First-principles data

Compound, Space group, Functional, 300 K effective density of valence-band states N_V [cm^-3], Valence-band separation E_v1 − E_v2 within the VBM spin channel [eV], Absolute energy difference between the majority- and minority-spin VBMs [eV]
Cl1 Mo1 O4 Yb1, P-1, r2SCAN, 5.2e+20, 0.03, 0.00